At the GGA-PBE level, YRe2SiC in Cmcm shows an average DOS within approximately ±0.2 eV of the Fermi level of 0.421 states/eV per atom.

At the GW (G₀W₀@PBE) level, rock-salt PbSe in Fm-3m (at 1.5 GPa) shows a calculated lowest direct band-gap energy E_dir of 0.502 eV. Experimentally, PbSe (rocksalt, Fm-3m) at ambient pressure has a smallest direct gap of 0.29 eV (300 K, direct).

At the rev-vdW-DF2 level, HfVS4 in P-3m1 (-2.4% biaxial strain in the (0001) plane) (remark: doubtful) shows an average DOS within approximately ±0.2 eV of the Fermi level of 0.277 states/eV per atom, a spin polarization near the Fermi level of 40.58 %, a largest on-site spin moment of 0.977 μB and a strain energy of 12.58 meV per atom.

At the GGA-PBE level, C54 Si2Ti in Fddd, orthorhombic (ε_biax = -1.2% in the (001) plane) shows a distance from Ti to its farthest first-shell neighbor of 2.755 angstrom and a strain component in the direction normal to (001) of 0.337 %.

At the PBE0 level, LiFeHfO4 in I-4m2 shows a net magnetization of 0.0 μ_B/atom.

According to GGA-PBEsol, rhombohedral Co3PdSi4 in R3, rhombohedral (external pressure of 8 GPa) has a mean atomic volume of 11 Å3/atom.

At the WC level, trigonal C3Ta2Ti in P-3m1, trigonal shows an average DOS within approximately ±0.2 eV of the Fermi level of 0.322 states/eV per atom.

According to MACE-MPA-0 (machine-learned potential), rhombohedral C3Ge2Si3Sn2 in R3m, rhombohedral has an elastic stiffness constant C44 of 32.07 GPa.